Computed values

- Ag at the Σ5 (310)[001] symmetric tilt grain boundary in bcc W, one solute atom per 0.79 nm²: DFT-r2SCAN (remark: only its sign was checked against measurements) ΔW$_{sep}$ per solute atom (Rice-Wang), solute at the most stable site of either fracture surface, negative for embrittlement -2.37 eV, Δ(2γ_int), solute at its most stable site on either fracture surface -0.48 J/m²
- aqueous cleavage of the Si-O bond of Si(OH)3-OC2H5 (a cluster model of deposited SiO2) by water, in neat water with 3 additional explicit waters, associative route: r2SCAN-D4/SMD//B3LYP-D4 (remark: this method missed its lab check) Gibbs free energy of the reactant complex relative to the separated reactants at 25 °C 3.5 kJ mol⁻¹, relative Gibbs energy of TS1 (Si-O formation, 25 °C, separated reactants taken as zero) 60.0 kJ mol⁻¹, Gibbs free energy of the first intermediate (adduct) relative to the separated reactants at 25 °C 56.2 kJ mol⁻¹, Gibbs free energy change from the separated reactants to the second intermediate, an adduct, at 25 °C 80.3 kJ mol⁻¹, Gibbs energy ΔG at 25 °C of the third intermediate (an adduct) referenced to infinitely separated reactants 52.0 kJ mol⁻¹, product-complex free energy at 25 °C, referenced to the free reactants 3.0 kJ mol⁻¹
- gas-phase formation of BCl$_{3}$ and CH$_{4}$ from BCl$_{2}$CH$_{3}$ and HCl by protonolysis: PW6B95-D3(BJ)//ωB97X-D3(BJ) (remark: the same calculation in ωB97M-V missed its lab check on activation energies) activation enthalpy at 298 K relative to the separated reactants on the singlet surface 124.7 kJ mol⁻¹
- amorphous oxide of Ga and Zn in the atomic ratio 5:1, Ga atom (bonded to 5 O; 3.67 Å from the defect) at an O vacancy holding one H (charge +1; as H on metal; the missing O was bonded to 3 Ga; nearest metals Ga at 1.6 Å, Ga at 1.9 Å, Ga at 2.3 Å, Ga at 3.2 Å and Ga at 3.6 Å): HSE06 on r2SCAN geometries (remark: such values missed their lab check; a learned potential made the glass; includes a lasting rearrangement of the glass) nuclear quadrupole coupling constant C_Q of ⁷¹Ga 14.3 MHz
- the gas-phase dissociation SnH3(hmds)⁻ → SnH2(hmds) + H⁻, hmds: bis(trimethylsilyl)amido: ωB97M-V//ωB97X-D3(BJ) (remark: not checked against measurements) ΔE$_{diss}$(0 K) 2.48 eV
- Mn substituting for Cu at the coincidence interface of Al-terminated θ-CuAl2(001) with N-terminated WC-type TaN(0001), substituting on the most open Cu site, one solute atom per 1.08 nm², matched at 3:15 surface cells, rotated by 15°, TaN strained by 0.1% and -3.7%: DFT-r2SCAN (remark: not checked against measurements; an idealized interface, with no sites tried inside the TaN) bulk-to-segregation-site energy difference for the solute, substitutional in bulk CuAl$_{2}$ as reference (negative = exothermic segregation) -0.34 eV
- surface reaction Rh(MeNC(Me)NMe)(CO)$_{2}$(a) → Rh(CH$_{3}$NC(CH$_{3}$)NCH$_{2}$)(CO)$_{2}$(a) + H(a) on Rh(111) with a preadsorbed NH density of 5.7 nm⁻², 1.57 nm² cell, Me-amd: N,N'-dimethylacetamidinate: rev-vdW-DF2 length of the breaking C-H bond in the transition state 1.55 Å, imaginary frequency of the transition state (magnitude, rigid slab) 855 cm^-1, net Bader charge on the adsorbate in the activated complex -0.66 e, ΔZPE‡ (forward) -0.15 eV
- CdTe (space group F-43m), in shear on (110) along [1-10], other stresses relaxed: DFT-PBEsol (remark: the same calculation in r2SCAN missed its lab check; in r2SCAN an instability sets in before the peak) ideal shear strength (first maximum of the true stress) 2.62 GPa
- Hf$_{0.5}$Zr$_{0.5}$O$_{2}$ in the polar orthorhombic phase (space group Pca2_1, No. 29) with uncompensated V_O on 3.12% of O sites, (111)-oriented film at +2% epitaxial strain, biaxial, one Hf$_{16}$Zr$_{16}$O$_{62}$ special quasirandom structure, uniform switching through the t-phase: r2SCAN+rVV10 (remark: this method missed its lab check; the tetragonal structure is distorted; real films switch at far lower fields) intrinsic coercive field from the maximum slope of the switching path, forward 12.4 MV/cm, intrinsic E$_{c}$ from the steepest slope of the path (backward) 14.5 MV/cm
- wurtzite Zn0.67Mg0.33O with uncompensated vacancies on 4.17% of the O sites, stress-free, one quasi-random Zn32Mg16O46 cell, uniform polarization reversal through the layered hexagonal structure: r2SCAN+rVV10 average relative displacement of anions and cations on polarization reversal 1.183 Å, path-averaged effective charge of an anion -2.10 e
- amorphous oxide of In and Ga in the atomic ratio 1:5, Ga atom (bonded to 4 O and 1 H; to 4 O without the defect; 1.73 Å from the defect) at an O vacancy holding one H (charge +1; as H on metal; the missing O was bonded to 1 In and 2 Ga; nearest metals Ga at 1.7 Å, Ga at 1.8 Å, In at 2.6 Å, Ga at 3.3 Å and In at 3.7 Å): HSE06 on r2SCAN geometries (remark: such values missed their lab check; a learned potential made the glass) nuclear quadrupole coupling constant C_Q of ⁷¹Ga 17.4 MHz
- transition state of the gas-phase ligand exchange PtH(CH3)2Cp + BH3 → PtH2(CH3)Cp + BH2CH3, on the singlet potential energy surface: ωB97X-D3(BJ) absolute frequency of the imaginary mode 213 cm^-1, r(H–B) for the extra bond linking the two reactants 1.64 Å, Mayer bond order of the extra hydrogen–boron bond connecting the two reactant fragments 0.18, Hirshfeld charge of the first reactant fragment 0.17 e
- diamond (carbon), substitutional Pd (Pd$_\text{C}$), charge -1, spin 3/2, about Td symmetry, nucleus: C with 4 C at 1.49 to 1.56 Å, 2.58 Å from the atom with the most spin, mean of 12 alike: r2SCAN on HSE06 geometries (remark: in a test radical the isotropic part was over 25% off the all-electron value) carbon-13 contact hyperfine coupling -3.49 MHz, ¹³C anisotropic hyperfine parameter b (A∥ = a + 2b) 0.50 MHz
- amorphous oxide of In and Ga in the atomic ratio 1:1, In atom (bonded to 6 O; to 5 O without the defect; 3.73 Å from the defect) at interstitial H (charge -1; as a hydroxyl; nearest metals Ga at 2.6 Å, In at 2.6 Å, In at 2.6 Å, Ga at 3.1 Å and In at 3.2 Å): DFT-r2SCAN (remark: such values missed their lab check, which had only other elements; a learned potential made the glass; it may ionize in a larger cell; metals trap two of the electrons, and in HSE06 such forms are almost never as stable as charge +1; includes a lasting rearrangement of the glass) C_Q(¹¹⁵In) 386 MHz, EFG tensor asymmetry 0.72
- gas-phase dissociative ionization e⁻ + ScH(NMe2)2 → ScH(NMe2) + NMe2⁺ (rearranged) + 2 e⁻: PBE0-D3(BJ)//ωB97X-D3(BJ) (remark: not checked against measurements) reaction threshold energy from thermochemistry at 0 K 9.61 eV
- SiO$_{2}$ on Si$_{0.75}$Ge$_{0.25}$(110) pseudomorphic to Si, O atom (bonded to 2 Si at 1.62 to 1.65 Å with an angle of 146°; 3.3 Å from the defect's centre; 0.7 Å into the amorphous SiO2 from the interface) at a Si dangling bond (backed by two Si and one Ge) with added F (charge 0; 0.3 Å into the Si0.75Ge0.25 from the interface) in a stack: PBEsol ΔSCF on HSE06 geometries (remark: atoms' shifts narrowly missed their lab check; one small model of the interface) O 1s chemical shift relative to the same atom in the absence of the defect -0.07 eV, initial-state part of the defect-induced O 1s BE shift (same atom, with vs. without the defect) -0.09 eV, screening part of the defect-induced O 1s core-level shift (same atom, with vs. without the defect) 0.02 eV